Computed values

- Zn2MnWO6 (space group No. 14): HSE06 net spin moment 0.50 μB/atom
- CaLaAgS2Se (space group Cmcm): HSE06 density ρ 4.707 g/cc, mean nearest-neighbour (NN) spacing 2.666 Å, lattice constant a 4.073 Å, b-axis length 13.34 Å, unit-cell edge length c 11.17 Å, average distance from the Ca site to its 8 nearest neighbors 3.133 Å